1. the gas-phase reaction SiH3OCH(CH3)2 → CH3CHCH2 + SiH3OH: RPBE//PBE0-D3(BJ) (remark: the same calculation in ωB97M-V missed its lab check on main-group barriers) single-step activation enthalpy at 298 K 207.8 kJ/mol
2. gas-phase dissociation AlCl3(thf) → AlCl3 + THF, thf: tetrahydrofuran: PBE0-D3(BJ)//ωB97X-D3(BJ) (remark: not checked against measurements) BDE(0 K) 1.55 eV
3. orthorhombic ruthenium diboride, crystal structure from r2SCAN, cell edges a, c, b in order of increasing length: LAK a-axis ρ₀λ figure of merit in the constant-mean-free-path approximation 27.6 ×10⁻¹⁶ Ω m², b-axis ρ₀λ figure of merit in the constant-mean-free-path approximation 13.3 ×10⁻¹⁶ Ω m², (ρ₀λ)_c, constant mean free path 24.3 ×10⁻¹⁶ Ω m², ρ·λ (constant-MFP model, with ρ taken as 3/Tr σ) 19.6 ×10⁻¹⁶ Ω m²
4. tetragonal (P42/nmc) HfO2 with uncompensated O vacancies on 3.12% of the O sites, sharing the in-plane lattice of the polar phase's (111) film at 0% biaxial strain, in the orientation where its own energy is lowest, Hf32O62 computational cell: r2SCAN+rVV10 (remark: this method missed its lab check; functionals disagree widely) average low-frequency dielectric constant at constant strain 51.1, strain-clamped static relative permittivity normal to the film, c axis at about 55° to the normal 51.7, lowest principal static dielectric constant at constant strain 17.9, intermediate principal static dielectric constant at constant strain 66.7, ε_max^S (static, largest principal value) 68.6
5. TiCl3(ads) on TiN(100) with N/Ti termination: rev-vdW-DF2 adsorption-induced change in zero-point energy 0.04 eV, total net Bader charge summed over the adsorbate atoms -0.42 e, ΔΦ upon adsorption (1 adsorbate per 1.07 nm²) 0.87 eV, largest harmonic frequency of the adsorbed species 377 1/cm
6. wet-etch step in which H2SO4 in water breaks the Al-O bond of the Al2O3 cluster model Al(OH)2(H2O)-OAl(OH)2(H2O), with 3 extra waters treated explicitly, 1 mol L⁻¹ preassembled etchant, metal first coordinates the incoming group: PBE0-D3(BJ)/SMD//B3LYP-D4 (remark: this method missed its lab check; the metal has fewer neighbors than in many solids, so may react far more easily than its film; the metal may hold too few waters; ωB97M-V's barriers on metals are below measured ones; forms with a further bridge, which can be much lower, were left out) Gibbs free energy of activation ΔG‡ at 25 °C for the greatest climb from the reactants or any previously reached minimum 61.6 kJ/mol, common logarithm of the transition-state theory (TST) rate per bond per second with 1 molar pre-associated etchant at 25 °C 2.0
7. Zr_Hf in free-standing monolayer 1T-HfS2: r2SCAN+rVV10+SOC (remark: such values missed their lab check) trap level Et − Ev (+2/0) -0.76 eV, trap depth Ec − Et (+2/0) 2.33 eV, CTL (+2/0) w.r.t. vacuum -7.40 eV
8. amorphous 1:2:1 indium-gallium-zinc oxide, In atom (neighbours O at 2.10, 2.11, 2.14, 2.19 and 2.21 Å; nearest metal Ga at 3.02 Å; 6.35 Å from the defect) at interstitial H (charge 0; as H on metal; nearest metals Zn at 1.7 Å, Zn at 2.6 Å, Ga at 2.9 Å, Ga at 3.2 Å and Zn at 3.3 Å): DFT-r2SCAN (remark: a learned potential made the glass; the structure isn't a minimum in HSE06; this form is never the stable one in HSE06) s contribution to the local spin moment in the PAW sphere 0.001 electrons, p-projected spin density integrated over the atomic PAW sphere 0.001 electrons, on-site d spin population (PAW sphere) 0.000 electrons
9. θ-copper dialuminide, niobium dopant on an aluminum site (NbAl): DFT-PBEsol (remark: not checked against measurements) lowest principal value of the force dipole tensor (positive when it dilates the crystal) -1.4 eV, middle principal value of the elastic dipole tensor Pij (positive = expands the crystal) 0.4 eV, maximum eigenvalue of the elastic dipole tensor Pij (positive = expansive) 1.2 eV
10. α-cristobalite SiO2(101) with 4.9 single silanols per nm², Cl atom (in Cl2H2NSi; bonded to Si; one of 2 alike) of the adsorbed product of the step O-SiCl3* + NH3 → O-SiCl2(NH2)* + HCl (earlier: SiCl4 binds at O-H and loses Cl as HCl), coverage 0.61 per nm²: r2SCAN+rVV10 (remark: the product may have lower forms) Cl-Si bond distance 2.04 angstrom, vertical position with respect to the top non-H surface atom prior to adsorption 1.9 angstrom
11. BCl3 on clean AlN(10-10), molecular adsorption, coverage 1.08 nm⁻²: HSE06-D3//r2SCAN+rVV10 (remark: not checked against measurements; at best metastable, as a reacted form is lower in r2SCAN+rVV10) binding energy to the surface (negative if bound) -0.90 eV
12. aqueous [Sb(HO2)(OH)5]⁻ ion, octahedral, singlet, ligand bound by 1 O, protonated at O; ligand, in any protonation state: peroxide: B3LYP-D4/C-PCM with 12 explicit outer waters average distance between Sb and the ligand's coordinating O 2.072 angstrom, average Sb–OH bond length 2.015 angstrom, number of H-bonds donated by the solute to the outer waters 5, count of accepted hydrogen bonds from outer-sphere water 7
13. clean Cu(111) surface, reaction Ru(EtCp)2 → C14H17Ru* + H* (by C-H scission; Ru(EtCp)2 = bis(ethylcyclopentadienyl)ruthenium) at a full inhibitor layer of butylamine (bound by BuNH2 → C4H10N* + ½ H2; 6.1 per nm²), 1.48 nm² slab cell, gas phase at 10 Pa: transition-state theory on r2SCAN+rVV10 (remark: not checked against measurements; a surface atom is drawn up, over an unknown barrier; an inhibitor lifts off the surface, over an unknown barrier; from a constrained structure, not a true saddle; includes a rearrangement of the surface; the final products' energy is unknown; with estimated vibrations) log10(r_net / s⁻¹) per site at 150 °C, competing reactions neglected -34.2, log10(r_net / s⁻¹) per site at 250 °C, competing reactions neglected -27.7, log10(r_net / s⁻¹) per site at 350 °C, competing reactions neglected -23.3
14. NiCp2 adsorbed on bare anatase TiO2(101), molecular adsorption, coverage 0.86 nm⁻²: HSE06-D3//r2SCAN+rVV10 (remark: not checked against measurements; the gap nearly closes, so it's sensitive to the cell and method) binding energy to the surface (negative if bound) -0.82 eV
15. H-transfer step from adsorbed CH3CCCCH to the Mo(110) surface, CH3CCCCH* → CH2CCCCH* + H*: rev-vdW-DF2 r(C···H) of the scissile bond in the transition structure 1.58 angstrom, imaginary frequency of the transition state (magnitude, rigid slab) 1002 1/cm, net charge on the adsorbate at the saddle point (Bader partitioning) -2.07 e, zero-point vibrational energy correction to the forward reaction barrier -0.16 eV
16. gaseous AlH2(SH), name: dihydrido(sulfanyl)aluminium: ωB97M-V without VV10//ωB97X-D3(BJ) (remark: not checked against measurements) mean static electronic polarisability 7.70 Å^3
17. entrance-channel complex of the gas-phase GeCl4 + N2H4 → GeCl3NHNH2 + HCl protolysis, 2S+1 = 1: ωB97M-V//ωB97X-D3(BJ) (remark: not checked against measurements) enthalpy relative to the separated reactants at 298 K -36.4 kJ/mol
18. gaseous In(allyl)2, name: bis(allyl)indium: ωB97M-V//ωB97X-D3(BJ) (remark: not checked against measurements) vertical ionization potential 6.66 eV, adiabatic ionization energy 5.97 eV, EA_v 1.42 eV, adiabatic electron affinity (AEA) 1.86 eV, negative-ion vertical detachment energy 2.10 eV
19. zinc-blende gallium monophosphide [F-43m, #216], magnesium interstitial defect (Mg_i), q = +2: DFT-PBEsol onsite force constant Φii of the magnesium atom along any direction 8.6 eV/Å²
20. disilicon dinitride oxide [Cmc21, #36], fluorine–vacancy complex (FO–VSi), charge-state-specific ground-state geometry: DFT-HSE06 (remark: the supercell may bias an open shell's anisotropy; not checked against measurements) ΔE_form at ε_vol = -1.5% (hydrostatic), q = -1, EF at VBM 54 meV, ΔE_form at ε_vol = +1.5% (hydrostatic), q = -1, EF at VBM -76 meV, strain-induced shift in formation energy under -2% in-plane biaxial strain on (001), q = -1, EF = E_VBM 84 meV, strain-induced shift in formation energy under +2% in-plane biaxial strain on (001), q = -1, EF = E_VBM -306 meV, change in defect formation energy at -1% strain under uniaxial stress along [100], charge state -1, Fermi level at the VBM 59 meV, change in defect formation energy at +1% strain under uniaxial stress along [100], charge state -1, Fermi level at the VBM -82 meV
21. the gas-phase dissociation Mo(O2CH)2 → Mo(O2CH) + O2CH: ωB97M-V//ωB97X-D3(BJ) (remark: not checked against measurements) BDE(0 K) 5.49 eV
22. PtLuAs [P63/mmc, #194], structure optimized with r2SCAN: r2SCAN+SOC mean Fermi velocity vF 6.55 ×10⁵ m/s
23. gaseous NbF5, partial pressure 10 Pa in 100 Pa of N2: PBE0-D3(BJ) (remark: not checked against measurements) base-10 logarithm of the equilibrium fraction of formula units that are monomeric at 100 °C 0.0, base-10 logarithm of the equilibrium fraction of formula units that are monomeric at 200 °C 0.0, base-10 logarithm of the equilibrium fraction of formula units that are monomeric at 300 °C 0.0, base-10 logarithm of the equilibrium fraction of formula units that are monomeric at 400 °C 0.0
24. CH3CHC(O)CHCHCHCH* on Rh(111): optB88-vdW//rev-vdW-DF2 (remark: the same calculation in rev-vdW-DF2 missed its lab check) formation energy taking CH4(g), H2O(g) and H2(g) as reference states 5.55 eV
25. amorphous Ga-Zn oxide (Ga:Zn = 5:1), O atom (bonded to 3 Ga and 1 Zn at 1.84 to 2.29 Å), defect-free, quenched sample 2: DFT-r2SCAN (remark: such values missed their lab check; a learned potential made the glass; the sign means little, as η is near 1) C_Q(¹⁷O) 3.56 MHz, EFG asymmetry parameter η 0.90
26. Hf0.5Zr0.5O2 (polar orthorhombic Pca2₁) doped with Y on 6.25% of the cation sublattice and charge-balanced by vacancies on 1.56% of O sites, in-plane lattice fixed to the polar phase's (111) plane at +2% biaxial strain, most stable orientation of this phase, one Hf15Zr15Y2O63 special quasirandom structure: HSE06 on r2SCAN+rVV10 geometries (remark: not checked against measurements) computed bandgap (counting any defect levels) 4.95 eV
27. HfO2 on Si(001) with an interfacial SiO2 layer, O atom (bonded to 2 Si at 1.63 to 1.64 Å with an angle of 158°; 2.6 Å from the defect's centre; 0.1 Å into the Si from the Si/SiO2 interface at the channel's upper face) at interstitial H (charge 0; spin moment 1 μB; 0.2 Å into the Si from the Si/SiO2 interface at the channel's upper face) in a stack: PBEsol ΔSCF on HSE06 geometries (remark: atoms' shifts narrowly missed their lab check; one small model of the interface; the mean of any spin-split line; includes this model's interface dipole) O 1s BE shift vs. the mean BE inside defect-free a-SiO2 on the channel's top surface -0.84 eV
28. Mg-Si co-doped wurtzite AlN with 25% Mg and 25% Si on the cation sites, fully relaxed, single Al24Mg12Si12N48 SQS: DFT-HSE06 clamped static relative permittivity perpendicular to the c axis 8.21, low-frequency dielectric constant for E ∥ c, clamped cell 9.41
29. Si2CN4 [Aea2], interstitial O: DFT-r2SCAN (remark: this charge state isn't settled) Q_Bader(O), q = +1 -0.90 e
30. Si dangling-bond defect backed by Ge, O and Si, one each, near the interface of HfO2/SiO2 on Si0.5Ge0.5(001) strained to Si, 0.4 Å into the Si0.5Ge0.5 from interface 4, the lower (001) face of Si0.5Ge0.5 against SiO2, total charge 0, reaction: Si• + H2 → Si-H + H: LC-ωPBE (remark: one path at one site in one model; the released atom ends up bonded, not free; the same calculation in HSE06 missed its lab check) Ea,fwd 0.98 eV
31. Σ75 (3 -4 0)/(2 -11 10) asymmetric GB (52.2°) of CsCl-type RuAl with Ru occupying Al sites, most stable configuration found, antisite areal density 3.0 nm⁻²: RPBE (remark: not checked against measurements) avg. segregation energy per anti-site atom (ref. substitutional site in bulk RuAl, negative = attractive) -0.60 eV
32. transition state of the gas-phase reaction HfCpCl3 + Si(CH3)(OSiH3)3 → Hf(CH3)Cl3 + Si(OSiH3)3(cyclo[CHCHCHCHCH]), singlet path; second reactant: a molecular model of a methyl; surface modeled: a low-k organosilicate: ωB97X-D3(BJ) (remark: another of the model's groups binds in the highest saddle, which may lie too low) imaginary-mode wavenumber (magnitude) 146 1/cm, additional inter-reactant Hf–O bond distance 2.20 angstrom, Mayer bond index of the additional Hf–O bond joining the two reactants 0.42, additional inter-reactant C–Si bond distance 2.54 angstrom, Mayer bond index of the additional C–Si bond joining the two reactants 0.26, Hirshfeld fragment charge (first reactant) -0.06 e